{"formula": "a-InGaZnO4 model prepared by cooling at 3 K/ps", "case": "O atom (neighbours Ga at 1.77 Å (which has 3 O), Zn at 1.96 Å (4 O), In at 2.19 Å (5 O); 3.48 Å from the defect) at an O vacancy (charge +2; the missing O was bonded to 1 Ga and 2 Zn; nearest metals Zn at 2.2 Å, Ga at 2.7 Å, Zn at 2.8 Å, Zn at 3.0 Å and Ga at 3.5 Å), 1 eV broadening, energy scale calibrated to ZnO's measured peak", "xc": "r²SCAN with a full core hole", "remark": "not checked against measurements; a learned potential made the glass; includes a lasting rearrangement of the glass", "O K-edge σ_abs at peak 1 of 5 [Mb]": 1.08, "σ_peak (O K-edge, 2nd of 5 peaks) [Mb]": 0.66, "O K-edge XANES peak cross-section (peak 3 of 5) [Mb]": 0.74, "σ_abs at the 4th of 5 O K-edge maxima [Mb]": 0.75, "σ_abs at the 5th of 5 O K-edge maxima [Mb]": 0.45}
{"formula": "amorphous In2O3", "case": "O atom (neighbours In at 2.13 Å (which has 6 O), In at 2.19 Å (6 O), In at 2.25 Å (6 O), In at 2.28 Å (6 O)), defect-free, quenched sample 7, 1 eV broadening, energy scale calibrated to ZnO's measured peak", "xc": "r²SCAN with half a core hole", "remark": "not checked against measurements; a learned potential made the glass", "O K-edge σ_abs at peak 1 of 2 [Mb]": 0.98, "σ_peak (O K-edge, 2nd of 2 peaks) [Mb]": 1.29}
{"formula": "amorphous Ga-Zn oxide (Ga:Zn = 1:2)", "case": "O atom (neighbours Ga at 1.87 Å (which has 4 O), Ga at 1.88 Å (4 O), Ga at 1.91 Å (4 O)), defect-free, quenched sample 3, 1 eV broadening, energy scale calibrated to ZnO's measured peak", "xc": "r²SCAN with a full core hole", "remark": "not checked against measurements; a learned potential made the glass", "O K-edge σ_abs at peak 1 of 2 [Mb]": 1.42, "σ_peak (O K-edge, 2nd of 2 peaks) [Mb]": 0.33}
{"formula": "gallium zinc oxide (amorphous, 1 Ga per 1 Zn)", "case": "O atom (neighbours Ga at 1.94 Å (which has 4 O), Zn at 2.01 Å (4 O), Zn at 2.04 Å (4 O), Ga at 2.14 Å (4 O); 2.61 Å from the defect) at an O vacancy (charge 0; the missing O was bonded to 3 Ga; nearest metals Ga at 1.6 Å, Ga at 1.7 Å, Ga at 2.4 Å, Zn at 3.0 Å and Zn at 3.4 Å), 1 eV broadening, energy scale calibrated to ZnO's measured peak", "xc": "LAK with a full core hole on r²SCAN geometries", "remark": "not checked against measurements; a learned potential made the glass", "O K-edge σ_abs at peak 1 of 3 [Mb]": 1.49, "σ_peak (O K-edge, 2nd of 3 peaks) [Mb]": 0.52, "O K-edge XANES peak cross-section (peak 3 of 3) [Mb]": 0.62}
{"formula": "amorphous indium gallium zinc oxide with an atomic ratio of In:Ga:Zn = 2:1:3", "case": "O atom (neighbours Ga at 1.84 Å (which has 4 O), Zn at 2.00 Å (5 O), Zn at 2.05 Å (4 O), Ga at 2.14 Å (5 O)), defect-free, quenched sample 7, 1 eV broadening, energy scale calibrated to ZnO's measured peak", "xc": "r²SCAN with a full core hole", "remark": "not checked against measurements; a learned potential made the glass", "O K-edge σ_abs at peak 1 of 2 [Mb]": 0.79, "σ_peak (O K-edge, 2nd of 2 peaks) [Mb]": 1.03}
{"formula": "amorphous Ga-Zn oxide (Ga:Zn = 5:1)", "case": "O atom (neighbours Ga at 1.87 Å (which has 4 O), Ga at 1.87 Å (4 O), Ga at 1.92 Å (4 O)), defect-free, quenched sample 8, 1 eV broadening, energy scale calibrated to ZnO's measured peak", "xc": "r²SCAN with half a core hole", "remark": "not checked against measurements; a learned potential made the glass", "oxygen K-shell absorption cross-section σ at the spectrum's only peak [Mb]": 1.79}
{"formula": "amorphous indium gallium zinc oxide with an atomic ratio of In:Ga:Zn = 4:1:1", "case": "O atom (of a hydroxyl; neighbours In at 2.16 Å (which has 6 O), In at 2.23 Å (5 O), In at 2.51 Å (6 O); H at 0.988 Å; 0.99 Å from the defect) at interstitial H (charge +1; as a hydroxyl; nearest metals Ga at 2.6 Å, In at 2.6 Å, In at 2.8 Å, In at 3.0 Å and In at 3.3 Å), 1 eV broadening, energy scale calibrated to ZnO's measured peak", "xc": "r²SCAN with a full core hole", "remark": "not checked against measurements; a learned potential made the glass; the structure isn't a minimum in HSE06; includes a lasting rearrangement of the glass", "O K-edge σ_abs at peak 1 of 2 [Mb]": 0.80, "σ_peak (O K-edge, 2nd of 2 peaks) [Mb]": 1.39}
{"formula": "amorphous Ga-Zn oxide (Ga:Zn = 1:5)", "case": "O atom (neighbours Ga at 1.89 Å (which has 4 O), Zn at 1.92 Å (3 O), Zn at 2.15 Å (4 O), Zn at 2.25 Å (5 O)), defect-free, quenched sample 3, 1 eV broadening, energy scale calibrated to ZnO's measured peak", "xc": "LAK with a full core hole on r²SCAN geometries", "remark": "not checked against measurements; a learned potential made the glass", "oxygen K-shell absorption cross-section σ at the spectrum's only peak [Mb]": 1.14}
{"formula": "amorphous In-Ga oxide (In:Ga = 1:2)", "case": "O atom (of a hydroxyl; neighbours Ga at 1.92 Å (which has 5 O), Ga at 2.04 Å (5 O); H at 0.973 Å; 0.97 Å from the defect) at interstitial H (charge +1; as a hydroxyl; nearest metals Ga at 2.4 Å, Ga at 2.4 Å, Ga at 2.7 Å, Ga at 2.8 Å and Ga at 3.0 Å), 1 eV broadening, energy scale calibrated to ZnO's measured peak", "xc": "LAK with a full core hole on r²SCAN geometries", "remark": "not checked against measurements; a learned potential made the glass; includes a lasting rearrangement of the glass", "O K-edge σ_abs at peak 1 of 2 [Mb]": 1.38, "σ_peak (O K-edge, 2nd of 2 peaks) [Mb]": 0.94}
{"formula": "amorphous In-Ga-Zn oxide (In:Ga:Zn = 2:3:1)", "case": "O atom (neighbours Ga at 1.86 Å (which has 4 O), Ga at 2.06 Å (6 O), In at 2.20 Å (5 O), In at 2.23 Å (5 O)), defect-free, quenched sample 4, 1 eV broadening, energy scale calibrated to ZnO's measured peak", "xc": "LAK with a full core hole on r²SCAN geometries", "remark": "not checked against measurements; a learned potential made the glass", "O K-edge σ_abs at peak 1 of 3 [Mb]": 1.27, "σ_peak (O K-edge, 2nd of 3 peaks) [Mb]": 0.75, "O K-edge XANES peak cross-section (peak 3 of 3) [Mb]": 0.33}
{"formula": "indium gallium oxide (amorphous, 2 In per 1 Ga)", "case": "O atom (neighbours Ga at 1.84 Å (which has 4 O), In at 2.19 Å (5 O), In at 2.44 Å (5 O), In at 2.44 Å (6 O); 2.33 Å from the defect) at an O vacancy (charge 0; the missing O was bonded to 2 In and 2 Ga; nearest metals Ga at 1.6 Å, In at 2.1 Å, Ga at 2.2 Å, In at 2.4 Å and Ga at 3.4 Å), 1 eV broadening, energy scale calibrated to ZnO's measured peak", "xc": "LAK with a full core hole on r²SCAN geometries", "remark": "not checked against measurements; a learned potential made the glass; the structure isn't a minimum in HSE06", "O K-edge σ_abs at peak 1 of 3 [Mb]": 0.90, "σ_peak (O K-edge, 2nd of 3 peaks) [Mb]": 0.83, "O K-edge XANES peak cross-section (peak 3 of 3) [Mb]": 0.41}
{"formula": "amorphous indium gallium zinc oxide with an atomic ratio of In:Ga:Zn = 1:1:2", "case": "O atom (neighbours Zn at 1.90 Å (which has 4 O), Zn at 1.93 Å (4 O), In at 2.14 Å (5 O)), defect-free, quenched sample 5, 1 eV broadening, energy scale calibrated to ZnO's measured peak", "xc": "r²SCAN with half a core hole", "remark": "not checked against measurements; a learned potential made the glass", "O K-edge σ_abs at peak 1 of 2 [Mb]": 0.78, "σ_peak (O K-edge, 2nd of 2 peaks) [Mb]": 1.19}
{"formula": "amorphous In-Zn oxide (In:Zn = 1:3)", "case": "O atom (of a hydroxyl; neighbours Zn at 2.09 Å (which has 4 O), In at 2.19 Å (6 O), In at 2.34 Å (6 O); H at 0.986 Å; 0.99 Å from the defect) at interstitial H (charge +1; as a hydroxyl; nearest metals Zn at 2.4 Å, Zn at 2.4 Å, Zn at 2.6 Å, In at 2.6 Å and In at 2.9 Å), 1 eV broadening, energy scale calibrated to ZnO's measured peak", "xc": "LAK with a full core hole on r²SCAN geometries", "remark": "not checked against measurements; a learned potential made the glass", "O K-edge σ_abs at peak 1 of 3 [Mb]": 1.36, "σ_peak (O K-edge, 2nd of 3 peaks) [Mb]": 1.24, "O K-edge XANES peak cross-section (peak 3 of 3) [Mb]": 0.42}
{"formula": "gallium zinc oxide (amorphous, 2 Ga per 1 Zn)", "case": "O atom (neighbours Ga at 1.88 Å (which has 4 O), Ga at 1.88 Å (4 O), Ga at 2.03 Å (5 O); 3.34 Å from the defect) at an O vacancy (charge 0; the missing O was bonded to 2 Ga and 2 Zn; nearest metals Zn at 2.1 Å, Ga at 2.2 Å, Ga at 2.2 Å, Zn at 2.3 Å and Ga at 3.5 Å), 1 eV broadening, energy scale calibrated to ZnO's measured peak", "xc": "LAK with a full core hole on r²SCAN geometries", "remark": "not checked against measurements; a learned potential made the glass", "O K-edge σ_abs at peak 1 of 2 [Mb]": 1.24, "σ_peak (O K-edge, 2nd of 2 peaks) [Mb]": 0.84}
{"formula": "amorphous indium gallium zinc oxide with an atomic ratio of In:Ga:Zn = 3:2:1", "case": "O atom (neighbours Ga at 1.82 Å (which has 4 O), In at 2.09 Å (6 O), In at 2.14 Å (6 O)), defect-free, quenched sample 4, 1 eV broadening, energy scale calibrated to ZnO's measured peak", "xc": "r²SCAN with half a core hole", "remark": "not checked against measurements; a learned potential made the glass", "O K-edge σ_abs at peak 1 of 2 [Mb]": 0.88, "σ_peak (O K-edge, 2nd of 2 peaks) [Mb]": 1.22}
{"formula": "amorphous indium gallium zinc oxide with an atomic ratio of In:Ga:Zn = 1:3:6", "case": "O atom (neighbours Zn at 1.92 Å (which has 4 O), Zn at 2.03 Å (5 O), Zn at 2.08 Å (4 O), In at 2.24 Å (6 O)), defect-free, quenched sample 5, 1 eV broadening, energy scale calibrated to ZnO's measured peak", "xc": "LAK with a full core hole on r²SCAN geometries", "remark": "not checked against measurements; a learned potential made the glass", "O K-edge σ_abs at peak 1 of 2 [Mb]": 0.94, "σ_peak (O K-edge, 2nd of 2 peaks) [Mb]": 1.04}
{"formula": "amorphous indium gallium zinc oxide with an atomic ratio of In:Ga:Zn = 5:1:6", "case": "O atom (neighbours Zn at 2.00 Å (which has 4 O), Zn at 2.02 Å (4 O), In at 2.20 Å (6 O), In at 2.50 Å (5 O)), defect-free, quenched sample 6, 1 eV broadening, energy scale calibrated to ZnO's measured peak", "xc": "r²SCAN with half a core hole", "remark": "not checked against measurements; a learned potential made the glass", "O K-edge σ_abs at peak 1 of 3 [Mb]": 1.35, "σ_peak (O K-edge, 2nd of 3 peaks) [Mb]": 0.88, "O K-edge XANES peak cross-section (peak 3 of 3) [Mb]": 0.48}
{"formula": "indium zinc oxide (amorphous, 2 In per 1 Zn)", "case": "O atom (neighbours Zn at 1.97 Å (which has 4 O), In at 2.15 Å (4 O), In at 2.22 Å (6 O), In at 2.34 Å (6 O); 2.69 Å from the defect) at an O vacancy (charge +2; the missing O was bonded to 3 In; nearest metals In at 2.0 Å, In at 2.5 Å, In at 3.4 Å, In at 3.5 Å and In at 3.7 Å), 1 eV broadening, energy scale calibrated to ZnO's measured peak", "xc": "LAK with a full core hole on r²SCAN geometries", "remark": "not checked against measurements; a learned potential made the glass", "O K-edge σ_abs at peak 1 of 3 [Mb]": 1.02, "σ_peak (O K-edge, 2nd of 3 peaks) [Mb]": 0.71, "O K-edge XANES peak cross-section (peak 3 of 3) [Mb]": 0.52}
{"formula": "amorphous indium gallium zinc oxide with an atomic ratio of In:Ga:Zn = 2:1:1", "case": "O atom (neighbours Zn at 1.98 Å (which has 5 O), In at 2.07 Å (6 O), In at 2.15 Å (7 O), In at 2.28 Å (6 O)), defect-free, quenched sample 8, 1 eV broadening, energy scale calibrated to ZnO's measured peak", "xc": "r²SCAN with half a core hole", "remark": "not checked against measurements; a learned potential made the glass", "O K-edge σ_abs at peak 1 of 2 [Mb]": 1.18, "σ_peak (O K-edge, 2nd of 2 peaks) [Mb]": 0.98}
{"formula": "amorphous In-Ga oxide (In:Ga = 3:1)", "case": "O atom (of a hydroxyl; neighbours In at 2.18 Å (which has 6 O), In at 2.20 Å (6 O), In at 2.24 Å (6 O); H at 1.022 Å; 1.02 Å from the defect) at interstitial H (charge +1; as a hydroxyl; nearest metals In at 2.4 Å, In at 2.4 Å, In at 2.8 Å, In at 2.9 Å and In at 2.9 Å), 1 eV broadening, energy scale calibrated to ZnO's measured peak", "xc": "r²SCAN with a full core hole", "remark": "not checked against measurements; a learned potential made the glass", "O K-edge σ_abs at peak 1 of 2 [Mb]": 0.80, "σ_peak (O K-edge, 2nd of 2 peaks) [Mb]": 1.46}
{"formula": "amorphous indium gallium zinc oxide with an atomic ratio of In:Ga:Zn = 1:1:4", "case": "O atom (neighbours Zn at 1.92 Å (which has 4 O), In at 2.10 Å (4 O), In at 2.14 Å (5 O), Zn at 2.27 Å (5 O)), defect-free, quenched sample 5, 1 eV broadening, energy scale calibrated to ZnO's measured peak", "xc": "r²SCAN with a full core hole", "remark": "not checked against measurements; a learned potential made the glass", "O K-edge σ_abs at peak 1 of 4 [Mb]": 1.08, "σ_peak (O K-edge, 2nd of 4 peaks) [Mb]": 1.01, "O K-edge XANES peak cross-section (peak 3 of 4) [Mb]": 0.47, "σ_abs at the 4th of 4 O K-edge maxima [Mb]": 0.55}
{"formula": "amorphous indium gallium zinc oxide with an atomic ratio of In:Ga:Zn = 10:1:1", "case": "O atom (neighbours Ga at 1.84 Å (which has 4 O), Zn at 2.07 Å (5 O), In at 2.14 Å (5 O)), defect-free, quenched sample 5, 1 eV broadening, energy scale calibrated to ZnO's measured peak", "xc": "r²SCAN with half a core hole", "remark": "not checked against measurements; a learned potential made the glass", "O K-edge σ_abs at peak 1 of 3 [Mb]": 1.32, "σ_peak (O K-edge, 2nd of 3 peaks) [Mb]": 1.01, "O K-edge XANES peak cross-section (peak 3 of 3) [Mb]": 0.57}
{"formula": "indium zinc oxide (amorphous, 1 In per 2 Zn)", "case": "O atom (neighbours Zn at 1.96 Å (which has 4 O), Zn at 2.01 Å (4 O), In at 2.12 Å (5 O), Zn at 2.28 Å (4 O)), defect-free, quenched sample 6, 1 eV broadening, energy scale calibrated to ZnO's measured peak", "xc": "r²SCAN with a full core hole", "remark": "not checked against measurements; a learned potential made the glass", "O K-edge σ_abs at peak 1 of 2 [Mb]": 1.06, "σ_peak (O K-edge, 2nd of 2 peaks) [Mb]": 1.08}